Crystal & Space group & System & Method & Remark & Result \\
\hline
CuBSSe & Cc & (010) surface, 14.4 Å film & DFT (PBEsol) & - & surface energy γ 0.42 J/m² \\
Zn4SeTe3 & Cm & - & r2SCAN meta-GGA & - & computed energy band gap 1.35 eV \\
InBiS & C2/m & sheet, 1-layer-thick film & HSE06+D3 & - & computed direct band gap 1.958 eV \\
SiSSe & P2₁/c & sheet, 2-layer & rVV10 & - & ionization energy 6.19 eV \\
MgCuZn₂Se₄ & I-42m & - & PET-OMat-S (machine-learned potential) & - & lowest optical phonon frequency at Γ (imaginary shown as negative) 69.56 cm^-1 \\
La₂MnRh₄Ge₃ & P-4m2 & neutral V_Rh (site 2 of 3), 30-atom cell, chemical potentials of the pure elements & DFT (PBEsol) & not the ground state & formation energy 2.12 eV \\
Zr₃Co₂PtAl₃ & P-62m & (10-10)-oriented surface, thickness t = 12.0 Å & HSE06 hybrid DFT & - & mean density of states in a window of roughly ±0.2 eV centred on EF 0.529 states/eV per atom \\
Ga₄Al₃P₂As₅ & Cm & neutral V_As (site 5 of 5), 42-atom cell, chemical potentials of the pure elements & vdW-DF2 & doubtful: it includes the strain energy of another functional's geometry & formation energy 3.10 eV \\
AlSiCN & P3m1 & Bi_Si, 1-in-18 replacement & r2SCAN meta-GGA & - & substitution energy E_sub 7.22 eV \\
r-BN & - & neutral Bᵢ, supercell size: 50 atoms, chemical potential limit: B-rich & DFT-LDA & doubtful: it includes the strain energy of another functional's geometry & formation energy 6.60 eV \\
Sc2TiVO6 & R3 & neutral Sc vacancy (site 2 of 2), 40-atom cell & r2SCAN meta-GGA & not the ground state & average outward breathing displacement of the defect's nearest neighbours 0.178 angstrom; maximum host-atom displacement 0.249 angstrom \\
CoPtSi & F-43m & (110) surface, 7.7 Å film & DFT (PBEsol) & - & surface energy γ 2.16 J/m² \\